ScAl₂Sn (space group I4/mmm)
functional: r2SCAN
states at Fermi level with spin-orbit coupling: 0.32 per eV per atom

Fe3AuN (space group Pm-3m)
functional: r2SCAN
states at Fermi level with spin-orbit coupling: 0.49 per eV per atom

EuPt₂InSi (space group P4/nmm)
functional: r2SCAN
states at Fermi level with spin-orbit coupling: 0.88 per eV per atom

YCoSn₂ (space group P1̄)
functional: r2SCAN
states at Fermi level with spin-orbit coupling: 0.30 per eV per atom